DFT results

PBEsol gives a (11-20)-oriented rhombohedral ordered AlP0.5Sb0.5 surface in R3m, #160 (4.1 Å film) a CBM depth below vacuum of 3.77 eV.

PBEsol predicts that the (001) surface plane of monoclinic platinum palladium telluride (PtPdTe4) in P2_1/c, #14 (6.6 Å film) has a CBM depth below vacuum of 4.62 eV.

LDA predicts that a (100)-oriented tetragonal potassium tetrafluorogallate surface in I-4m2, #119 (7.4 Å film) has a CBM depth below vacuum of 4.14 eV.

BLYP predicts that a (110)-oriented vacancy-ordered double perovskite cesium hexabromoplatinate surface (7.5 Å film) has a CBM depth below vacuum of 4.52 eV.

LDA predicts that a (010)-oriented monoclinic GeSiN2O surface in Cc, #9 (8.5 Å film) has a CBM depth below vacuum of 4.27 eV.

LDA predicts that a 2D slab of orthorhombic indium(I) bromide in Cmcm, #63 (1 layer) has a CBM depth below vacuum of 2.90 eV.

PBE gives the (11-20) surface plane of geikielite (magnesium titanate) (10.1 Å film) a CBM depth below vacuum of 3.89 eV.

revPBE predicts that the (100) surface of K2S3 in Cmc21 (10.7 Å film) has a CBM depth below vacuum of 3.08 eV.

PBE predicts that a (10-10)-oriented rhombohedral ordered Sc0.5In0.5N surface in R-3m, #166 (3.8 Å film) has a CBM depth below vacuum of 3.93 eV.

LAK gives a (11-20)-oriented rhombohedral ordered CsBr0.5Cl0.5 surface in R-3m, #166 (7.5 Å film) a CBM depth below vacuum of 1.26 eV.

r2SCAN+rVV10 predicts that a (110)-oriented cubic boron nitride surface in F-43m, #216 (3.8 Å film) has a CBM depth below vacuum of 5.43 eV. In experiments on BN (cubic, F-43m), the electron affinity is -0.3 eV.

HSEsol predicts that the (0001) surface of ilmenite-type ZnTiO3 in R-3 (9.2 Å film) has a CBM depth below vacuum of 2.59 eV.

HSE06@PBE gives a (0001)-cut slab of gallium oxide (about 9 Å thick, with Y for the outermost Ga) a CBM depth below vacuum of 0.96 eV.

HSE06@PBE gives a (11-20)-oriented trigonal ordered ZnS0.5Te0.5 surface in P3m1, #156 (6.1 Å film) a CBM depth below vacuum of 3.20 eV.

LDA predicts that a (11-20)-cut slab of strontium lead chloride (SrPbCl4) (about 8 Å thick ({110} on the underlying cubic axes), with Ca for the outermost Pb) has a CBM depth below vacuum of 2.41 eV.

PBE+D3(BJ) gives a 2D slab of monoclinic SnPtS2Se2 in Pm, #6 (3 layers) (remark: doubtful) a CBM depth below vacuum of 5.37 eV.

HSE06@PBE gives a (010)-oriented orthorhombic zinc germanium nitride surface (9.7 Å film) a CBM depth below vacuum of 4.15 eV.

PBEsol gives a (11-20)-oriented rhombohedral Li4NCl surface in R-3m, #166 (7.2 Å film) a CBM depth below vacuum of 2.03 eV.

PBE gives a (110)-oriented anatase titanium dioxide surface (5.3 Å film) a CBM depth below vacuum of 4.33 eV. Experiment gives TiO2 (anatase, I41/amd) an electron affinity of 3.9 eV.

PBEsol gives a sheet of Ge4H a CBM depth below vacuum of 4.04 eV.

r2SCAN+rVV10 gives a 2D slab of monoclinic ordered HfS0.5SeTe0.5 in Pm, #6 (2 layers) a CBM depth below vacuum of 4.90 eV.

r²SCAN gives a (010)-oriented orthorhombic hafnium oxide surface in Pca2_1, #29 (5.0 Å film) a CBM depth below vacuum of 3.46 eV. Experiment gives HfO2 (phase not stated) an electron affinity of 2.5 eV.

PBE predicts that a (001)-oriented diamond cubic silicon surface in Fd-3m, #227 (15.0 Å film, hydrogen-capped) has a CBM depth below vacuum of 3.91 eV.

PBEsol gives the (10-11) surface plane of trigonal strontium zinc antimonide (SrZn2Sb2) in P-3m1, #164 (13.8 Å film) a CBM depth below vacuum of 3.94 eV.